Formula	Space group	Case	Functional	Remark	Result
wurtzite ZnO	P63mc	Ag on Zn's site next to a vacancy of Zn, charge 0, spin 1/2, about Cs symmetry, nucleus: O with 4 Zn at 1.98 Å, 2.98 Å from the atom with the most spin	r2SCAN on HSE06 geometries	the sign means little, as η is near 1	quadrupole coupling eQVzz/h of ¹⁷O -0.55 MHz
atomic Si on the Ru(10-15) stepped surface	-	silicon in the energetically favored site, area density 1.0 nm⁻²	rev-vdW-DF2	this method missed its lab check on pure metals	adsorption energy (Si taken from solid Si, negative if exothermic) -2.06 eV
OH-terminated α-cristobalite SiO2(101) with 4.9 single Si-OH groups per nm²	-	band of the bend of OH bonded to Si (mixed with the Si-O stretch of OH bonded to Si; one mode per cell) at the reacting site after the step O-H* + Ir(MeCp)(chd) → O-Ir(chd)* + MeCpH (chd = 1,3-cyclohexadiene), supercell cross-section 1.6 nm²	r2SCAN+rVV10	such values missed their lab check in r2SCAN+rVV10; the product may have lower forms	harmonic wavenumber 883 cm-1
gaseous IF3	-	name: iodine trifluoride	binary-encounter-Bethe (BEB) theory on G0W0 levels//ωB97X-D3(BJ)	not checked against measurements	electron energy at the peak of the ionization cross section 100 eV